DFT results

I-42d CuInSe2(110) on I-42d CdGeAs2(110) | r2SCAN+rVV10 (remark: not checked against measurements) | band offset VBM(CuInSe2) − VBM(CdGeAs2) 0.06 eV | band offset CBM(CuInSe2) − CBM(CdGeAs2) -0.04 eV